Mn2Pt3Al intermetallic (P4mm) / optB88-vdW (remark: doubtful: it includes the strain energy of another functional's geometry) / heat of formation -0.45 eV atom⁻¹
LaCuPb intermetallic (P63mc), biaxially strained by -1.5% in the (10-10) plane / DFT (r2SCAN) / unit-cell edge length c 7.869 Å / mass density 9.074 g/cc / average nearest-neighbour interatomic distance 2.871 Å / shortest center-to-vertex distance in the Cu coordination polyhedron 2.762 Å / maximum first-shell Cu–neighbour separation r_max 3.325 Å / perpendicular strain ε⊥ along the (10-10) normal 1.193 %
W3Sn intermetallic (Pm-3n) / LDA (VWN) / mean density of states in a window of roughly ±0.2 eV centred on EF 0.549 states/eV per atom
wolframite InTaO4 (P2/c), +1% biaxial strain in the (001) plane / HSE06+BSE / binding energy Eb of the lowest-energy direct exciton 0.528 eV / lowest optically allowed excitonic transition energy 4.941 eV / n at 589 nm including e–h interaction 2.238
Nb2Co7 intermetallic (C2/m), biaxially strained by -0.8% in the (100) plane / DFT (PBEsol) / maximum first-shell Co–neighbour separation r_max 2.747 Å / perpendicular strain ε⊥ along the (100) normal 1.056 %
C16H22N2O4S (P1), P = 4 GPa / HISS / calculated bandgap 2.12 eV
InGaAl4Se6 (indium gallium aluminum selenide) (Cm), +3.38% [010]/[001] shear strain / DSH / calculated bandgap 2.80 eV
Be3ZnSTe3 (R3m) / PET-OMat-S (machine-learned potential) / bulk modulus B 57 GPa
LiLa2NbO6 (P21/c), +2.4% biaxial strain in the (001) plane / hybrid DFT (HSE06) / average volume per atom 13.2 Å^3/atom
BaIn4Sb2 (barium indium antimonide) (C2/m) / DFT-LDA / mean density of states in a window of roughly ±0.2 eV centred on EF 0.306 states/eV per atom
In4S2SeTe3 (Imm2), on the lattice of Sb4S2SeTe3 / BEEF-vdW / calculated bandgap 0.00 eV
Ga2AlAsP2 (C2221) / DFT (r2SCAN) / heat of formation -0.56 eV atom⁻¹
ScV2 (P6/mmm), +3% biaxial strain in the (0001) plane, other dimensions held / WC / mean density of states in a window of roughly ±0.2 eV centred on EF 1.057 states/eV per atom / mean Fermi velocity ⟨vF⟩ 2.608 10⁵ m/s
RuCoSi (ruthenium cobalt silicide) (P4/nmm) / SevenNet-l3i5 (machine-learned potential) / bulk modulus B 153 GPa
InGa3BP5 (R3m), ε_biax = -2.25% in the (11-20) plane, all other strains zero / hybrid DFT (HSE06) / average nearest-neighbour interatomic distance 2.225 Å / shortest center-to-vertex distance in the P coordination polyhedron 1.931 Å / maximum first-shell P–neighbour separation r_max 2.473 Å
Mn5Ni7 intermetallic (Cmmm) / DFT (r2SCAN) / isotropic aggregate VP 5.411 km s⁻¹ / transverse elastic wave velocity in the polycrystal 2.753 km s⁻¹ / Debye characteristic temperature from elastic data 400.6 K
ε-elemental iron, parallel spins / DFT (PBEsol) / net magnetization 0.00 μB per atom [experiment: Fe (bcc, Im-3m): saturation moment per atom 2.2 μB (0 K)]
MoCoGaC (molybdenum cobalt gallium carbide) (P-3m1) / DFT (PBEsol) / mean density of states in a window of roughly ±0.2 eV centred on EF 0.413 states/eV per atom
BeHgZn2Se4 (beryllium mercury zinc selenide) (R3m) / CAM-B3LYP / calculated smallest direct gap 4.386 eV
CuHg2GaS4 (copper mercury gallium sulfide) (Aem2) / hybrid DFT (HSE06) (remark: doubtful: it includes the strain energy of another functional's geometry) / energy relative to the ordered I-4 structure 8.536 meV atom⁻¹
Li2GeBr4 (I4/mmm) / PET-MAD-S 1.6 (machine-learned potential) / average volume per atom 29.8 Å^3/atom
ScNiLiAl intermetallic (F-43m) / DFT (PBEsol) / mean density of states in a window of roughly ±0.2 eV centred on EF 0.942 states/eV per atom / mean Fermi velocity ⟨vF⟩ 2.510 10⁵ m/s / Hill shear modulus 54.88 GPa / aggregate Young's modulus Y (VRH) 137.9 GPa / elastic modulus C11 155.8 GPa / elastic modulus C12 63.69 GPa
Ga2Al2NP3 (Cm), biaxially strained by -1% in the (100) plane / DFT (r2SCAN) / calculated smallest direct gap 0.806 eV
Nb2SnReSe8 (niobium tin rhenium selenide) (Cm) / r²SCAN+rVV10 / calculated bandgap 0.00 eV
SbB2N3 (P63/m) / r²SCAN+rVV10 / average volume per atom 11.4 Å^3/atom
LuSnO (lutetium tin oxide) (P4/nmm) / MACE-MPA-0 (machine-learned potential) / elastic modulus C44 13.61 GPa / Poisson's ratio (Voigt–Reuss–Hill average) 0.339 / isotropic aggregate VP 3.514 km s⁻¹ / transverse elastic wave velocity in the polycrystal 1.734 km s⁻¹ / Debye characteristic temperature from elastic data 216.5 K
BaAg2GeSSe3 (P1) / SevenNet-l3i5+D3(BJ) (machine-learned potential) (remark: without LO-TO splitting) / maximum zone-center phonon frequency (no LO-TO splitting) 337 cm-1
CsCl-type NiTi, P = 16 GPa / vdW-DF-cx / mean density of states in a window of roughly ±0.2 eV centred on EF 1.299 states/eV per atom / mean Fermi velocity ⟨vF⟩ 3.660 10⁵ m/s
RbZn2Br5 (rubidium zinc bromide) (C2) / DFT (r2SCAN) / average electron effective mass 0.38 m0
CdBi2S4 (R-3m), +0.75% uniaxial strain along [1-100] / PBEsol+D3(BJ) / directionally averaged hole effective mass (harmonic mean) 0.341 m0 / E(ε) − E(0) 0.313 meV atom⁻¹ / longitudinal stress in uniaxial tension (+) or compression (−) 0.600 GPa
NaCu2LaP2 (sodium copper lanthanum phosphide) (P-3m1) / DFT (PBEsol) / heat of formation -0.73 eV atom⁻¹
Zr5CdPb3 intermetallic (P63/mcm), biaxially strained by +1% in the (0001) plane / DFT (r2SCAN) / average volume per atom 23.1 Å^3/atom